| crystal | space group | functional | result |
|---|---|---|---|
| monoclinic CdAg2SiSeS3 | Cm, no. 8 | HSE06 hybrid DFT | calculated E_g^dir 2.01 eV; calculated band gap with SOC 1.85 eV |
| tetragonal nickel aluminum silicide (Ni5AlSi) | P4/mmm, no. 123 | r2SCAN meta-GGA | real part of the dielectric constant at a wavelength of 633 nm -12; Im(ε) at 633 nm 21 |
| tetragonal cadmium beryllium telluride (Cd3BeTe4) | I-42m, no. 121 | GW (G0W0@r2SCAN) | calculated band-gap energy 2.4 eV |
| monoclinic Mo2V4C3As3 | C2/c, no. 15 | r2SCAN meta-GGA | nearest-neighbour V–C distance 2.05 angstrom; nearest-neighbour Mo–C distance 2.12 angstrom; nearest-neighbour V–As distance 2.55 angstrom |